Simulation summary

Compound	Symmetry	Functional	Energy of formation [eV/atom]
Si7C	#215	r2SCAN meta-GGA	0.19
Sc2GeS5	#12	r2SCAN+rVV10	-1.51
SrCa7V6O14	#148	r2SCAN+U	-2.74
Ni2CrS4	#74	r2SCAN meta-GGA	-0.67